| Compound | System | Functional | Remark | Result |
|---|---|---|---|---|
| OH-terminated amorphous HfO$_2$ (6.7 OH nm⁻²) | reaction BuPO3H2 → O2P(OH)Bu* + H* (by O-H scission; BuPO3H2 = butylphosphonic acid), in-plane cell area 1.19 nm² | rev-vdW-DF2//r²SCAN+rVV10 | not checked against measurements; one patch of a glass that a learned potential made | reaction energy (from the separated reactants to the adsorbed products) -1.99 eV |
| OH-terminated amorphous SiO$_2$ (4.1 OH nm⁻²) | reaction [C2H3O2]* + Hf(MeCp)2Me2 → Me* + [C2H3O2]Hf(MeCp)2Me (Hf(MeCp)2Me2 = dimethylbis(methylcyclopentadienyl)hafnium) at a full inhibitor layer of acetic acid (bound by AcOH + OH* → C2H3O2* + H2O; 3.4 per nm²), less one molecule per cell,, in-plane cell area 1.45 nm² | r²SCAN+rVV10 | not checked against measurements; one patch of a glass that a learned potential made; the slab has a lower form | reaction energy (from the separated reactants to the adsorbed products) -1.66 eV; reaction energy (from the separated reactants to the separated products) -0.69 eV |
| amorphous SiBCN with 8% H (modelled as Si28B24N54C8H10) | reaction B-C + HF → B-F + H-C of one molecule with one B-C bond, mean over 3 typical bonds | rev-vdW-DF2 on r²SCAN+rVV10 geometries | the same calculation in r2SCAN+rVV10 missed its lab check on reaction energies; the glass is a bond-switching model; this glass's gap and easiest reactions may be those of defects; many such bonds gave no path | reaction energy (from the free gas and the empty glass, negative if favourable) -0.52 eV |
| the reaction H2* + F* → HF* + H* on Al/Rh-terminated RhAl(110) | - | optB88-vdW//rev-vdW-DF2 | not checked against measurements | reaction energy (each species adsorbed separately) 0.69 eV |
| fluorine-assisted abstraction H$_2$O* + F* → HF* + OH* on Mo(110) precovered with 10.7 F per nm² | slab cell with a surface area of 1.12 nm² | r²SCAN+rVV10//rev-vdW-DF2 | not checked against measurements; the layer rearranges into a higher form than its reference, and a lower one may exist; an adsorbed state may be short-lived; the layer has a lower arrangement that the search missed | reaction energy (each species adsorbed separately) 0.20 eV |
| bare Ta(110) | reaction MoCl5 → MoCl4* + Cl*, 1.23 nm² cell | r²SCAN+rVV10 | not checked against measurements; the path is probably at a poor site | reaction energy (from the separated reactants to the adsorbed products) -8.54 eV |
| non-crystalline Si$_3$N$_4$ with 4.3 surface NH$_2$ and 4.3 surface NH per square nanometer | reaction [C2H3O2]* + Ru(PhEt)(Et-chd) → [C2H3O2]Ru(PhEt)* + Et-chd (Ru(PhEt)(Et-chd) = (1-ethyl-1,4-cyclohexadiene)(ethylbenzene)ruthenium) at a full inhibitor layer of acetic acid (bound by AcOH + NH2* → C2H3O2* + NH3; 4.3 per nm²), in-plane cell area 1.16 nm² | optB88-vdW//r²SCAN+rVV10 | not checked against measurements; its edge-sharing tetrahedra may be unusually reactive; one patch of a glass that a learned potential made; the slab has a lower form | reaction energy (from the separated reactants to the separated products) 1.70 eV |
| AlBrCl(ads) → AlBr(ads) + Cl(ads) on Al-terminated γ-TiAl(110) | - | rev-vdW-DF2 | this method puts whole depositions too far uphill | reaction energy (each species adsorbed separately) 0.26 eV |